Simulation summary

crystal & space group & method & unit cell dimension a [Å] & cell length b [Å] & lattice constant c [Å] & density [g cm⁻³] & mean nearest-neighbor separation [Å] & minimum distance between any two atoms [Å] \\
\hline
CdHg2SeTe2 & Imm2 & r²SCAN & 4.563 & 4.566 & 19.18 & 7.048 & 2.763 & 2.687 \\